Calculated properties

Formula; Symmetry; Case; Method; Remark; Isotropic hyperfine coupling A_iso of the ⁷³Ge nucleus [MHz]; Anisotropic ⁷³Ge hyperfine coupling constant b (A∥ = a + 2b) [MHz]
diamond-cubic Ge; Fd-3m; Mn on Ge's site, at the measured lattice, charge -1, spin 2, about Cs symmetry, nucleus: Ge with 4 Ge at 2.42 to 2.46 Å, 4.06 Å from the atom with the most spin, mean of 2 alike; r²SCAN on HSE06 geometries; the isotropic part lacks core polarization; -3.48; -0.26
quartz-type germanium(IV) oxide; -; yttrium replacing germanium (YGe), charge +1, spin 1, about C1 symmetry, nucleus: Ge with 4 O at 1.72 to 1.81 Å, 4.04 Å from the atom with the most spin; r²SCAN on HSE06 geometries; "a lower, rearranged state exists; the ground state is unsure; the isotropic part lacks core polarization"; 9.23; 0.22